DFT results

compound	symmetry	case	method	remark	result
NbMoN2	P-3m1	-3% axial strain in the [0001] direction	LDA	-	volume 10 A^3/atom
Li3PSeS3	Cm	-	PBE	-	unit cell dimension a 8.029 Å; b-axis lattice constant 8.029 Å; unit-cell edge length c 6.466 Å; mass per unit volume 2.278 g/cm3; average nearest-neighbor distance 2.227 Å
Ge5Sn	I-4m2	+0.75% axial strain in the [001] direction	GFN1-xTB (tight binding)	-	volume 26 A^3/atom
Mo3IrO8	R-3	-2.4% biaxial strain parallel to (0001)	PBE	doubtful	ΔE vs. the undeformed cell 20.16 meV per atom